{"compound": "triclinic PdPtSe2S2", "space_group": "P-1", "method": "r²SCAN", "calculated energy gap [eV]": 0.59}
{"compound": "Zr3CN2", "space_group": "Immm", "system": "(010) surface, 9.3 Å film", "method": "optB88-vdW", "calculated energy gap [eV]": 0.00}
{"compound": "tetragonal TiAu2 (001) surface", "space_group": "I4/mmm", "system": "12.7 Å film", "method": "WC", "calculated energy gap [eV]": 0.00}
{"compound": "Au4Ag", "system": "thin film exposing the (001) face, about 7 Å thick ({110} on the underlying cubic axes)", "method": "GGA-PBE", "calculated energy gap [eV]": 0.00}